Simulation summary

Q: What does BLYP give for C_{N} (next to 1 Al and 4 Sc) in Al2 N3 Sc1 (P3̄m1, No. 164) (1-in-18 replacement)?
A: The largest local magnetic moment (spin contribution) is 0.360 Bohr magnetons.

Q: What does DFT (LDA) give for N substituting for O (next to 2 Si and 1 Sn) in SnSi3O8 (Cmmm) (12.5% N) (remark: doubtful)?
A: The largest local magnetic moment (spin contribution) is 0.482 Bohr magnetons.

Task: estimate the DFT (LDA) result for neutral V_{Zn} in Mg1 O2 Zn1 (R3̄m, No. 166) (52-site supercell).
Answer: largest local magnetic moment (spin contribution) 0.111 Bohr magnetons

Q: What does DFT-PBE give for N_{O} (site 2 of 3) in thortveitite-type indium digermanate (with 4.76% nitrogen) (remark: doubtful)?
A: The largest local magnetic moment (spin contribution) is 0.295 Bohr magnetons.

Q: What does DFT-PBEsol give for Bi_{Mn} in rutile manganese difluoride (P4₂/mnm, No. 136) (1-in-8 replacement)?
A: The largest local magnetic moment (spin contribution) is 4.138 Bohr magnetons.

Q: What does DFT-PBEsol give for Nb substituting for Sn (site 2 of 2) in Sn2GeSiO8 (Cmm2) (1 in 8) (remark: doubtful)?
A: The largest local magnetic moment (spin contribution) is 0.394 Bohr magnetons.

Task: estimate the B3LYP result for neutral V_{In} in InSb (indium(III) antimonide) (P3m1, No. 156) (36-site supercell).
Answer: largest local magnetic moment (spin contribution) 0.085 Bohr magnetons

Q: What does DFT-r2SCAN give for Al1 Fe2 Mn1 (Immm, No. 71) (biaxially strained by +0.75% in the (100) plane ({110} in cubic notation))?
A: The largest local magnetic moment (spin contribution) is 3.505 Bohr magnetons.

Q: What does DFT (LDA) give for Co5 O8 (F4̄3m, No. 216)?
A: The largest local magnetic moment (spin contribution) is 2.463 Bohr magnetons.

Measurements on CaMnO3 (Pnma) find an ordered moment of 2.75 μB (orthorhombic perovskite, for Mn).
Q: What does optB88-vdW give for CaMnO₃ (calcium manganate) (Pnma, No. 62) (remark: not the ground state)?
A: The largest local magnetic moment (spin contribution) is 2.675 Bohr magnetons.

Task: estimate the DFT-r2SCAN result for O_{N} (site 1 of 4) in Ge3 N8 Si3 (C2, No. 5) (with 12.5% oxygen).
Answer: largest local magnetic moment (spin contribution) 0.358 Bohr magnetons

Q: What does DFT-r2SCAN give for Li6VCl8 (Fm-3m)?
A: The largest local magnetic moment (spin contribution) is 2.642 Bohr magnetons.